First-principles data

| formula | method | remark | result |
|---|---|---|---|
| tetragonal CoSn₂(100)/cubic HfO₂(111) junction | r2SCAN+rVV10 | this method failed a lab check: work of separation | interfacial work of separation 0.43 J/m2 |
| cubic LaPd₃(100)/orthorhombic YF₃(010) junction | r2SCAN+rVV10 | this method failed a lab check: work of separation | interfacial work of separation 0.61 J/m2 |
| interface between Ga(010) and aluminium diboride-type ScB₂(101̄1) | r2SCAN+rVV10 | - | interfacial work of separation 2.29 J/m2; work of adhesion (capped at twice the metal surface energy) 2.29 J/m2; interfacial separation 1.98 Å |
| Im-3m W(110) on R3m MoS2(0001) | r2SCAN+rVV10 | this method failed a lab check: work of separation | interfacial work of separation 1.59 J/m2 |
| orthorhombic TaVO₅(100)/TiO₂(101) (P4₂/mnm) junction | r2SCAN+rVV10 | - | interfacial work of separation 0.58 J/m2; shortest film–substrate distance 1.81 Å; potential step due to the interface dipole 0.61 eV |
| Imma Zn2SnO4(010) [spinel (110)] on Pn-3m Cu2O(110) | r2SCAN+rVV10 | - | interfacial work of separation 1.43 J/m2; shortest film–substrate distance 1.88 Å; potential step due to the interface dipole 0.13 eV |
| hexagonal Zr₅Al₃C(101̄0)/cubic Fe(110) junction | r2SCAN+rVV10 | - | interfacial work of separation 3.89 J/m2; shortest film–substrate distance 2.45 Å; contact potential difference (CPD) -0.43 eV |
| cubic Pd₁₃Te₃(100)/orthorhombic KO(010) junction | r2SCAN+rVV10 | this method failed a lab check: work of separation | interfacial work of separation 0.83 J/m2 |
| tetragonal Ta₅Si₃(110)/rhombohedral Ba₂NF(0001) junction | r2SCAN+rVV10 | this method failed a lab check: work of separation | interfacial work of separation 1.41 J/m2 |
| monoclinic As₂Te₃(001)/orthorhombic SrBi₂Ta₂O₉(100) junction | r2SCAN+rVV10 | - | interfacial work of separation 0.34 J/m2; shortest film–substrate distance 1.91 Å; potential step due to the interface dipole -0.70 eV |
| tetragonal Li₂CN₂(101)/InSe(0001) (P6̄m2) junction | r2SCAN+rVV10 | - | interfacial work of separation 0.25 J/m2; shortest film–substrate distance 2.73 Å; potential step due to the interface dipole -0.05 eV |
| orthorhombic MoP₂(021)/rhombohedral Sb₂TeSe₂(0001) junction | r2SCAN+rVV10 | this method failed a lab check: work of separation | interfacial work of separation 0.91 J/m2 |
| Au(111) on TaSi2(0001) (C40 structure) | r2SCAN+rVV10 | - | interfacial work of separation 2.80 J/m2; work of adhesion (capped at twice the metal surface energy) 2.45 J/m2; contact angle θ 0 degrees; interfacial separation 2.17 Å |
| cubic CaF₂(110)/orthorhombic InGaN₂(100) [wurtzite (11-20)] junction | r2SCAN+rVV10 | - | interfacial work of separation 0.86 J/m2; shortest film–substrate distance 1.93 Å; potential step due to the interface dipole -2.51 eV |
| Pb(111) on Ta-ended Ta2B(001) (CuAl2 structure) | r2SCAN+rVV10 | - | interfacial work of separation 2.24 J/m2; work of adhesion (capped at twice the metal surface energy) 0.93 J/m2; contact angle θ 0 degrees; interfacial separation 2.53 Å |
| cubic LiGa(110)/cubic Mg₃P₂(110) junction | r2SCAN+rVV10 | this method failed a lab check: work of separation | interfacial work of separation 1.18 J/m2 |